1. monoclinic lanthanum platinum selenide (La6PtSe5) (C2/m, no. 12), point defect O_i^×, supercell of 36 atoms: PBEsol density of states N(E) averaged over approximately E_F ± 0.4 eV 0.560 states/eV per atom
2. Sc2ZrNiCu2Al3 (Amm2): mBEEF density of states N(E) averaged over approximately E_F ± 0.4 eV 0.640 states/eV per atom
3. orthorhombic intermetallic Ta5Ru6Cu (Immm, no. 71): SOGGA density of states N(E) averaged over approximately E_F ± 0.4 eV 0.763 states/eV per atom
4. hexagonal intermetallic Ni2Sn3 (P63/mmc, no. 194), point defect v_Sn^× (10-fold site), supercell of 30 atoms: PBEsol density of states N(E) averaged over approximately E_F ± 0.4 eV 0.439 states/eV per atom
5. monoclinic intermetallic Cu3Pd5Sn3 (Cm, no. 8): HSE06 density of states N(E) averaged over approximately E_F ± 0.4 eV 0.277 states/eV per atom
6. trigonal ordered Hf4.5Zr6.5TaN12 (P3, no. 143), well-separated dopants: r2SCAN+SOC density of states N(E) averaged over approximately E_F ± 0.4 eV 0.264 states/eV per atom
7. orthorhombic intermetallic Fe7Co2Al3 (Immm, no. 71): PBEsol (remark: doubtful) density of states N(E) averaged over approximately E_F ± 0.4 eV 0.981 states/eV per atom
8. trigonal intermetallic Y3NiIn2Ga3 (P31m, no. 157): HSE06 density of states N(E) averaged over approximately E_F ± 0.4 eV 0.291 states/eV per atom
9. orthorhombic ordered CaZn2Ga1.5Al0.5 (C222, no. 21), point defect Ge_Ga (5-fold site), site fraction 1/9: AM05 density of states N(E) averaged over approximately E_F ± 0.4 eV 0.307 states/eV per atom
10. SrPd4Si (Pmma), neutral Si vacancy, 24-atom cell: AM05 density of states N(E) averaged over approximately E_F ± 0.4 eV 0.464 states/eV per atom
11. tetragonal intermetallic YZrCo2 (P4/mmm, no. 123), point defect Ca_Y, site fraction 1/8: HISS density of states N(E) averaged over approximately E_F ± 0.4 eV 0.452 states/eV per atom, spin polarization near the Fermi level 15.17 %, total spin moment per cell 9.896 Bohr magnetons, largest single-site spin moment (m_max) 1.688 Bohr magnetons
12. rhombohedral titanium tantalum vanadium oxide (TiTaV2O6) (R3, no. 146): r2SCAN density of states N(E) averaged over approximately E_F ± 0.4 eV 0.329 states/eV per atom, spin polarization near the Fermi level -23.13 %, largest single-site spin moment (m_max) 2.156 Bohr magnetons
13. Ta5W2CN6 (P3m1), O substituting for N (site 3 of 6), 4.17% O: PBEsol density of states N(E) averaged over approximately E_F ± 0.4 eV 0.303 states/eV per atom
14. Heusler MnCu2In, point defect Ti_Mn, site fraction 1/8: PBEsol density of states N(E) averaged over approximately E_F ± 0.4 eV 0.439 states/eV per atom, spin polarization near the Fermi level 1.55 %, largest single-site spin moment (m_max) 3.636 Bohr magnetons
15. ζ′-Au5Sn, point defect Na_Sn, site fraction 1/4: TM (remark: doubtful) density of states N(E) averaged over approximately E_F ± 0.4 eV 0.325 states/eV per atom
16. D022 TaAl3 (I4/mmm), Ti substituting for Al (site 1 of 2), 6.67% Ti: HSE06 density of states N(E) averaged over approximately E_F ± 0.4 eV 0.193 states/eV per atom
17. cubic intermetallic YPd7 (Fm-3m, no. 225): HSE06 (remark: doubtful) density of states N(E) averaged over approximately E_F ± 0.4 eV 0.736 states/eV per atom
18. AgCu2SbTe4 (I-42m), neutral Ag vacancy, 40-atom cell: PBEsol density of states N(E) averaged over approximately E_F ± 0.4 eV 0.408 states/eV per atom
19. orthorhombic intermetallic AgCu4Al3 (Pmma, no. 51), point defect B_i^×, supercell of 32 atoms: LDA density of states N(E) averaged over approximately E_F ± 0.4 eV 0.219 states/eV per atom
20. Rh2Al3 (P-3m1), neutral Al vacancy (6-fold site), 30-atom cell: HSE06 density of states N(E) averaged over approximately E_F ± 0.4 eV 0.418 states/eV per atom
21. 1T-NbS2 (P-3m1), Si substituting for S, 1 in 18: r2SCAN density of states N(E) averaged over approximately E_F ± 0.4 eV 0.487 states/eV per atom
22. Hf5Zn3 (P4/mmm): r2SCAN density of states N(E) averaged over approximately E_F ± 0.4 eV 0.557 states/eV per atom
23. orthorhombic intermetallic Mg3RhAg (Cmcm, no. 63), point defect v_Rh^×, supercell of 30 atoms: PBEsol density of states N(E) averaged over approximately E_F ± 0.4 eV 0.387 states/eV per atom
24. Pt2Al3 (P-3m1), Mo substituting for Pt, 1 in 18: optB88-vdW density of states N(E) averaged over approximately E_F ± 0.4 eV 0.282 states/eV per atom
25. SrAgCuGe2 (I-4m2): HSE06 density of states N(E) averaged over approximately E_F ± 0.4 eV 0.273 states/eV per atom
26. V3S4 (P63/m), F substituting for S (6-fold site), 1 in 16: HSE06 density of states N(E) averaged over approximately E_F ± 0.4 eV 0.229 states/eV per atom
27. Mg3Zn8Al (R3m), Ge substituting for Al, 1 in 4: r2SCAN+SOC (remark: doubtful) density of states N(E) averaged over approximately E_F ± 0.4 eV 0.247 states/eV per atom
28. hexagonal vanadium tungsten boride (V2WB6) (P6/mmm, no. 191), point defect Ti_V, site fraction 1/6: SCAN density of states N(E) averaged over approximately E_F ± 0.4 eV 0.387 states/eV per atom
29. orthorhombic intermetallic PdAu3 (Pmm2, no. 25), point defect v_Pd^×, supercell of 32 atoms: PBEsol density of states N(E) averaged over approximately E_F ± 0.4 eV 0.373 states/eV per atom
30. trigonal intermetallic Y3PdAl5 (P31m, no. 157), point defect Y_Al^× (9-fold site), supercell of 27 atoms: vdW-DF2 density of states N(E) averaged over approximately E_F ± 0.4 eV 0.480 states/eV per atom
31. trigonal niobium tin sulfide (NbSn3S8) (P3m1, no. 156), point defect I_S (site 3 of 8), site fraction 1/24: rVV10 density of states N(E) averaged over approximately E_F ± 0.4 eV 0.333 states/eV per atom
32. cubic intermetallic TiMoMn4 (F-43m, no. 216): LDA density of states N(E) averaged over approximately E_F ± 0.4 eV 1.461 states/eV per atom